Relaxed structures from a DFT study of the reaction Sc(MeCp)3* → Sc(cyclo[C(CH2)CHCHCHCH])(MeCp)2* + H* on Al/Sc-terminated Al3Sc(111) precovered with 2.5 CH3CH(CH2)CH3 per nm²

They can include metastable forms and reference structures, such as a clean host or a free molecule. Learned potentials proposed many of the starting structures, and made any amorphous part.

A slab (Al84C20H45Sc28), relaxed in rev-vdW-DF2 with the first 56 atoms held:
177
Lattice="15.3199 0 0 -7.66 13.2674 0 0 0 30" pbc="T T F"
Sc 0 0 6
Al 7.66 0 6
Al 2.736 0.948 6
Al 10.396 0.948 6
Sc 5.471 1.895 6
Al 13.131 1.895 6
Al 0.547 2.843 6
Al 8.207 2.843 6
Al 3.283 3.791 6
Sc 10.943 3.791 6
Al -1.641 4.738 6
Al 6.019 4.738 6
Sc 1.094 5.686 6
Al 8.754 5.686 6
Al -3.83 6.634 6
Al 3.83 6.634 6
Al -1.094 7.581 6
Sc 6.566 7.581 6
Al 1.641 8.529 6
Al 9.301 8.529 6
Sc -3.283 9.477 6
Al 4.377 9.477 6
Al -0.547 10.424 6
Al 7.113 10.424 6
Al -5.471 11.372 6
Sc 2.189 11.372 6
Al -2.736 12.32 6
Al 4.924 12.32 6
Al 6.019 0.316 8.364
Al 13.678 0.316 8.364
Al 1.094 1.264 8.364
Sc 8.754 1.264 8.364
Al 3.83 2.211 8.364
Al 11.49 2.211 8.364
Sc -1.094 3.159 8.364
Al 6.566 3.159 8.364
Al 1.641 4.107 8.364
Al 9.301 4.107 8.364
Sc 4.377 5.054 8.364
Al 12.037 5.054 8.364
Al -0.547 6.002 8.364
Al 7.113 6.002 8.364
Al 2.189 6.95 8.364
Sc 9.848 6.95 8.364
Al -2.736 7.897 8.364
Al 4.924 7.897 8.364
Sc 0 8.845 8.364
Al 7.66 8.845 8.364
Al -4.924 9.793 8.364
Al 2.736 9.793 8.364
Al -2.189 10.74 8.364
Sc 5.471 10.74 8.364
Al 0.547 11.688 8.364
Al 8.207 11.688 8.364
Sc -4.377 12.636 8.364
Al 3.283 12.636 8.364
Sc 12.027 0.663 10.745
Al -0.54 1.606 10.731
Sc 2.186 2.547 10.707
Al 12.598 3.491 10.741
Al 10.387 5.338 10.723
Al 0.531 7.284 10.719
Al 8.218 7.276 10.744
Sc 3.278 8.254 10.743
Sc 8.742 10.125 10.723
Al 1.646 12.931 10.733
Al -5.998 12.953 10.748
Al 4.338 0.591 10.809
Al 7.114 1.595 10.76
Al 9.795 2.474 10.818
Al 4.895 3.466 10.76
Al -0.035 4.391 10.761
Sc 7.631 4.452 10.768
Al 2.754 5.378 10.751
Sc -2.208 6.331 10.759
Al 5.426 6.294 10.802
Al -4.425 8.158 10.827
Al -1.627 9.177 10.766
Al 6.02 9.166 10.762
Al 1.054 10.094 10.759
Al -3.847 11.034 10.77
Al 3.881 11.067 10.802
Sc -1.114 12.03 10.793
Al 6.547 11.99 10.758
Sc 1.094 5.653 13.027
Sc -7.627 13.241 13.038
Al 7.836 0.028 13.113
Al 2.664 0.95 13.128
Sc 5.464 1.8 13.123
Al 13.298 1.921 13.08
Sc 10.968 3.702 13.095
Al 8.923 5.711 13.086
Al 3.77 6.635 13.125
Sc 6.57 7.487 13.096
Al -0.988 7.599 13.082
Al 1.542 8.485 13.093
Sc -3.277 9.387 13.133
Sc 2.257 11.3 13.099
Al 4.984 12.357 13.141
Al 8.119 2.827 13.156
Al 3.328 3.8 13.233
Al -1.64 4.683 13.205
Al 9.223 8.533 13.166
Al -5.425 11.358 13.231
Al 0.568 2.838 13.281
Al -0.545 10.383 13.266
Al 7.072 10.39 13.253
Al 10.449 0.888 13.368
Al 6.001 4.669 13.386
Al 11.511 6.556 13.377
Al 4.42 9.427 13.383
Al -2.737 12.241 13.405
C 10.85 1.994 15.138
C 6.27 5.828 15.144
C 5.101 0.125 15.183
H 5.419 1.204 15.192
H 11.026 3.105 15.157
H 6.441 6.938 15.154
C -3.519 7.64 15.174
H -3.287 8.736 15.216
C 3.504 10.16 15.157
H 2.788 11.023 15.164
H 11.827 1.588 15.468
H -1.699 6.473 15.473
H 2.496 8.262 15.542
H 4.061 0.162 15.557
H 8.113 4.743 15.594
H 5.255 5.747 15.575
H 10.796 7.582 15.632
H 4.401 10.623 15.615
H -0.739 12.365 15.805
H 8.812 1.938 15.884
H 1.888 12.857 15.929
H -2.676 10.763 16.042
C -2.5 6.924 16.098
C 2.944 9.092 16.129
H 11.627 5.104 16.164
C 7.279 5.222 16.151
C 9.83 1.728 16.271
H 6.128 3.38 16.343
C -1.692 12.701 16.263
H 8.417 7.063 16.443
H 4.889 8.127 16.351
H 1.002 10.056 16.397
H -1.257 8.669 16.503
C 9.879 0.271 16.729
C -2.411 11.48 16.834
C -3.177 5.786 16.858
H 6.907 1.254 17.025
C 6.592 4.143 16.988
C 7.893 6.303 17.046
C 4.066 8.497 16.98
C 1.833 9.668 17.012
H 3.247 13.252 17.012
C -1.809 7.894 17.058
H 9.977 3.719 17.166
H -3.344 11.784 17.337
C 6.307 0.41 17.394
H -2.446 5.194 17.43
C 10.088 2.664 17.457
H 9.226 0.106 17.599
H 5.795 4.588 17.607
H 11.392 6.182 17.562
H 7.109 6.815 17.629
H 3.7 7.657 17.591
H 2.217 10.499 17.628
H -1.779 10.957 17.567
H 7.304 3.64 17.659
H -1.091 7.362 17.702
H -2.546 8.395 17.707
H 1.425 8.9 17.688
H 4.479 9.261 17.66
H 5.384 0.819 17.838
H 11.111 2.526 17.845
H 8.616 5.87 17.755
H -0.786 13.175 18.193
H 9.386 2.461 18.281
